Simulation summary

LAK predicts that PdPtAs4 (P21/c) (remark: doubtful: it includes the strain energy of another functional's geometry) has a PtAs2–PdAs2 mixing energy (Pa-3 endmembers as reference) of 1.247 meV/atom.
PBEsol gives oxygen substituting for nitrogen (ON) (site 1 of 2) in Hf4CN3 (R-3m) (1-in-12 replacement) an energy of substitution of -1.12 eV.
LDA gives the (010) surface of thenardite (Na2SO4) (Fddd) (4.9 Å film) an ionization potential of 6.49 eV.
WC predicts that the (110) surface of Fe2CoPd (P4/mmm) (7.8 Å film) has a D(E) averaged from about 0.2 eV below to about 0.2 eV above EF of 0.855 states/eV per atom, a spin polarization P close to the Fermi level of -56.89 % and a max. atomic spin moment ms of 3.009 μ_B.
HSE06 predicts that ordered PbZr0.5Ti0.5O3 (I4mm) has a computed band gap of 3.68 eV.
PET-OMat-S (machine-learned potential) gives trinickel aluminide (Ni3Al) (Fm-3m) a volume per atom of 11.3 A^3/atom.
r2SCAN gives Co2RhIr (Pmm2) a magnetic moment of 1.46 μ_B/atom.
r²SCAN+rVV10 predicts that the (110) surface of lutetium nitride (LuN) (Fm-3m) (film 10.1 angstroms in thickness) has an ionization potential of 3.26 eV.
LDA gives a sheet of WTiTeSe3 a computed band gap of 0.00 eV.
SCAN predicts that the (10-10) surface of wurtzite AlAs (P63mc) (6.9 Å film) (remark: doubtful: it includes the strain energy of another functional's geometry) has a surface energy σ of 0.77 J/m^2.
PBEsol predicts that the (010) surface of BeCd2SSe2 (Imm2) (12.3 Å film) has an ionization potential of 5.47 eV.
PBEsol predicts that the (11-20) surface of Ti2Sn (P63/mmc) (film 7.0 angstroms in thickness) has a D(E) averaged from about 0.2 eV below to about 0.2 eV above EF of 1.321 states/eV per atom.